Computed values

compound & symmetry & system & functional & E_strain [meV/atom] & uniaxial stress (tension positive) [GPa] \\
\hline
LiScPb2O6 & R3 & uniaxially strained by +1.6% along [11-20], zero transverse strain & MACE-MPA-0 (machine-learned potential) & 1.703 & 2.579 \\